First-principles data

## intermetallic Mg₃RhCu₂In₃ (space group #189), (101̄0) face, 19.7 Å film
SOGGA results
remark: doubtful: it includes the strain energy of another functional's geometry
surface formation energy: 1.01 J/m²

## intermetallic CsKAu₂ (space group #123)
MS2 results
calculated E_g: 0.00 eV

## In7GaAs7Sb (space group Cm), Zn substituting for In (site 1 of 5), 1 in 14
r²SCAN+SOC results
remark: doubtful: it includes the strain energy of another functional's geometry
substitution energy: 0.59 eV

## CaGa2Sn (space group Pnma), Mg substituting for Sn, 1 in 8
DFT-HSE06 results
electronic DOS in a window of about ±0.4 eV centered on the Fermi energy: 0.212 states/eV per atom

## intermetallic LaCoZn (space group #189)
DFT-r2SCAN results
cell volume per atom: 19.1 Å3/atom

## scandium palladium germanide Sc₃PdGe₃ (space group #12), (100) face, 9.5 Å film
optPBE-vdW results
remark: doubtful: it includes the strain energy of another functional's geometry
surface formation energy: 1.49 J/m²

## hafnium titanium platinum sulfide HfTiPtS₆ (space group #156), neutral interstitial Pt (Ptᵢ), 36-atom cell, from the pure elements
rVV10 results
ΔE_f: 0.72 eV

## AgInSeTe (space group #9), (010) face, 4.4 Å film
DFT-HSE06 results
calculated minimum direct band gap: 2.526 eV

## L12 Fe3Pt (space group Pm-3m), (311) surface, 6.6 Å film
DFT-HSE06 results
work function Φ: 4.24 eV

## MoWPt6Cu4 (space group I4/mmm)
DFT (LDA) results
electronic DOS in a window of about ±0.4 eV centered on the Fermi energy: 0.649 states/eV per atom

## intermetallic HfSc₂Ru₂Ga (space group #139)
DFT-PBEsol results
E_form: -0.64 eV atom⁻¹

## intermetallic Nb₃WCr₈ (space group #156), Zr atom occupying a Nb lattice site (ZrNb) (next to 12 Cr, 3 Nb and 1 W), 1 in 9
DFT-PBEsol results
electronic DOS in a window of about ±0.4 eV centered on the Fermi energy: 1.169 states/eV per atom

## ZrPd9Sb2 (space group P4/mmm), neutral Pd vacancy (site 1 of 4), 24-atom cell
DFT-HSE06 results
electronic DOS in a window of about ±0.4 eV centered on the Fermi energy: 0.372 states/eV per atom

## intermetallic TaNi₅ (space group #65)
EAM (force field) results
remark: without LO-TO splitting
top zone-centre optical mode: 302 cm⁻¹

## δ-Pd₂Al₃ (space group #164)
DFT-HSE06 results
electronic DOS in a window of about ±0.2 eV centered on the Fermi energy: 0.195 states/eV per atom

## WMoSi₂C₄ (space group #156), (112̄0) face, 7.7 Å film
DFT-r2SCAN results
calculated minimum direct band gap: 0.192 eV

## potassium dititanate (K₂Ti₂O₅) (space group #12)
DFT-HSE06 results
cell length a: 11.36 angstrom
unit-cell parameter b: 3.775 angstrom
unit-cell parameter c: 6.661 angstrom
ρ_calc: 2.993 g/cc
average distance from each atom to its closest neighbor: 2.007 angstrom
β angle of the conventional unit cell: 99.56 degrees

## intermetallic AuAg₃In (space group #160)
r²SCAN+rVV10 results
electronic DOS in a window of about ±0.4 eV centered on the Fermi energy: 0.300 states/eV per atom

## InGaSSe (space group #8), sheet, 2 layers
PET-OMat-S+D3(BJ) (machine-learned potential) results
cleaving energy: 0.42 J/m²

## iridium monoboride (IrB) (space group #187), C atom occupying a B lattice site (CB), 1 in 18
DFT-PBEsol results
substitution energy: 2.60 eV

## lanthanum gold silicide LaAuSi (space group #194), neutral interstitial La (Laᵢ), 24-atom cell
HSE03 results
electronic DOS in a window of about ±0.4 eV centered on the Fermi energy: 0.405 states/eV per atom

## MgSnAt₄, neutral At-site vacancy (VAt) (next to 1 Mg and 2 Sn) in a sheet, 36-atom cell
rMS-RPBEl results
ionization potential (IP): 4.38 eV

## lead tin sulfide PbSnS₂ (space group #12)
MACE-MPA-0 (machine-learned potential) results
cell volume per atom: 26.2 Å3/atom

## intermetallic Ti₃Ir (space group #71)
DFT-PBEsol results
E_form: -0.58 eV atom⁻¹